1. W(110) with adsorbed Al(CH3)Cl: r²SCAN+rVV10//rev-vdW-DF2 (remark: the same calculation in rev-vdW-DF2 missed its lab check; a bond is so stretched that an adsorbate may be little more than its pieces; some starts fell apart, so it may be short-lived) formation energy referenced to solid Al and gas-phase CH4, HCl and H2 -2.67 eV
2. the Σ79 (10 7 3)[-111] symmetric tilt grain boundary in bcc Mo: DFT-PBEsol (remark: the same calculation in r2SCAN missed its lab check) GBE (grain boundary energy) 2.069 J m⁻²
3. gaseous ZrF4(PH3), name: tetrafluoro(phosphine)zirconium: ωB97M-V//ωB97X-D3(BJ) weight of Zr-centered 4d orbitals in the relaxed anion's excess-electron orbital 43 %, weight of H-centered 1s orbitals in the relaxed anion's excess-electron orbital 18 %, weight of P-centered 3p orbitals in the relaxed anion's excess-electron orbital 13 %, weight of F-centered 2p orbitals in the relaxed anion's excess-electron orbital 7 %, weight of Zr-centered 5s orbitals in the relaxed anion's excess-electron orbital 5 %, share of the attached electron's orbital in the relaxed anion not accounted for by the isolated atoms' occupied shells 13 %
4. short-circuited TiN(111)/Al0.67Sc0.33N(0001)/TiN(111) capacitor with a wurtzite film and Ti-terminated electrodes, 8 cation planes thick, ordered alloy with zigzag chains of the rarer cation, rock-salt TiN strained to fit the film, single domain, with 1/3 N added for each outermost cation at its top interface, polarized away from the top interface, planes counted from the interface that the polarization points away from: r²SCAN+rVV10 (remark: not checked against measurements; the electrode is strained by up to 5.6%; an interface reacted) average Bader charge of the cations in cation plane 7 2.22 e, average Bader charge of the cations in cation plane 8 1.72 e
5. clean TiN(100) surface, reaction Mo(cht)(CO)3 → MoC10H8O3* (in which its C bonds to the surface's N; Mo(cht)(CO)3 = tricarbonyl(cycloheptatriene)molybdenum), 1.16 nm² periodic slab, gas held at 10 Pa: transition-state theory on rev-vdW-DF2//r²SCAN+rVV10 (remark: this method missed its lab check on sticking probabilities; the adsorbed molecule has a nearly broken bond; with estimated vibrations) log k (base 10, k in s⁻¹) for the surface reaction from the adsorbed state at 250 °C 0.2
6. wurtzite Al0.67Sc0.33N with Ca on 8.33% of the cation sites and Hf on 8.33% of the cation sites, stress-free, one quasi-random Al24Sc16Hf4Ca4N48 cell, single domain: DFT-PBEsol (remark: not checked against measurements) piezoelectric tensor component e31 -0.86 C m⁻², piezoelectric tensor component e15 -0.18 C m⁻², substrate-clamped piezoelectric coefficient (e31,f) -5.07 C m⁻²
7. 1,2,4-triazole adsorbed on amorphous HfO2 with 6.7 OH per nm², intact molecule, surface coverage 0.84 nm^-2: r²SCAN+rVV10 (remark: one small patch, and a learned potential made the glass) surface preparation energy (distortion to the adsorption geometry) 0.27 eV, adsorbate contribution to the deformation energy 0.03 eV, interaction energy between the distorted adsorbate and distorted surface -1.81 eV, change in nonlocal dispersion energy on adsorption -0.45 eV
8. boron nitride (BN) (F-43m), pure shear stress on the (111) plane in the [11-2] direction: DFT-r2SCAN (remark: not checked against measurements) shear strain (engineering) at peak stress 31.5 %
9. Ir (Fm-3m), dissolved Ag: DFT-r2SCAN (remark: this method missed its lab check on differences between solutes) equilibrium activation enthalpy of vacancy-assisted diffusion, with its most stable site as the zero of energy 4.02 eV
10. gas-phase reaction Sn(tBu)(NMe2)3 → Sn(NMe2)3 + tBu: ωB97M-V//PBE0-D3(BJ) enthalpy of bond dissociation at 298 K 224.5 kJ mol⁻¹, Gibbs free energy change of the reaction at 298 K and 1 bar 164 kJ mol⁻¹, Gibbs free energy change of the reaction at 500 K and 1 bar 121 kJ mol⁻¹, Gibbs free energy change of the reaction at 700 K and 1 bar 79 kJ mol⁻¹
11. formation of the NH3⁺/AlCl⁻ ion pair in electron collisions with free AlCl(NH3) molecules: B2GP-PLYP-D3(BJ)//ωB97X-D3(BJ) (remark: not checked against measurements) reaction threshold energy from thermochemistry at 0 K 10.39 eV
12. surface reaction SiH3OCH3_ads → CH3O_ads + SiH3_ads on NbSi2(10-12), Si termination: harmonic transition-state theory on rev-vdW-DF2 (remark: this method missed its lab check on barriers; the barrier may be too low, as DFT didn't follow the whole path) lg(k_fwd/s⁻¹) at 200 °C 10.8, lg(k_fwd/s⁻¹) at 300 °C 11.3, lg(k_fwd/s⁻¹) at 400 °C 11.6, log10 of the reverse rate constant in s⁻¹ at 300 °C, per site at unit coverages 6.4, log10 γ at 300 °C, γ = reaction probability per gas-surface collision 0.0
13. CoCp(CO)2 adsorbed on bare Ge(100), with buckled dimers (p(2×2)), intact molecule, surface coverage 0.78 nm^-2: RPBE-D3//r²SCAN+rVV10 (remark: the same calculation in r2SCAN+rVV10 missed its lab check) electronic adsorption energy ΔE_ads, exothermic negative -0.94 eV
14. amorphous Ta2O5 with 4.7 OH per 100 Å² of surface, reaction O-H* + Ru(EtCp)2 → O-Ru(EtCp)* + EtCpH (Ru(EtCp)2 = bis(ethylcyclopentadienyl)ruthenium) at a full inhibitor layer of trimethoxy(propyl)silane (bound by Si(nPr)(OMe)3 + H* → SiC5H13O2* + CH4O; 1.6 per nm²), less one molecule per cell,, A = 1.27 nm² per cell: optB88-vdW//r²SCAN+rVV10 (remark: not checked against measurements; from a constrained structure, not a true saddle; one patch of a glass that a learned potential made; the slab has a lower form) apparent barrier (transition state vs. separated reactants) -0.41 eV, reaction barrier from the adsorbed state 0.93 eV, shift of the transition-state energy by the inhibitor, inhibited less uninhibited surface, each at its best site -0.25 eV
15. a-InGaZnO (In:Ga:Zn = 2:3:1), In atom (neighbours O at 2.10, 2.12, 2.19, 2.23, 2.26 and 2.38 Å; nearest metal Ga at 2.98 Å; 4.91 Å from the defect) at an O vacancy (charge +1; the missing O was bonded to 2 Ga and 1 Zn; nearest metals Ga at 1.8 Å, Zn at 2.0 Å, In at 2.5 Å, Ga at 3.0 Å and Zn at 3.2 Å): LAK on r²SCAN geometries (remark: a learned potential made the glass; it may ionize in a larger cell; this form is never the stable one in HSE06) N_s↑ − N_s↓ in the atom's PAW sphere 0.007 electrons, α minus β p-electron population in the atom's PAW sphere 0.002 electrons, n_d↑ − n_d↓ in the atom's PAW sphere 0.000 electrons
16. beta-Si3N4 (P63/m), C on N's site next to C on Si's site, charge +1, on the N site with 3 Si at 1.73 Å, atom: C with 1 C at 1.68 Å, 1 N at 1.82 Å and 2 Si at 1.93 Å, part of the defect: r²SCAN ΔSCF (remark: such values missed their lab check) C 1s core-level binding energy shift relative to substitutional C on the Si site in charge state 0 -3.72 eV, initial-state component of the C 1s XPS chemical shift, referenced to carbon substituting for silicon in the 0 charge state -3.16 eV, final-state contribution to the C 1s core-level shift relative to C on the Si site in charge state 0 -0.56 eV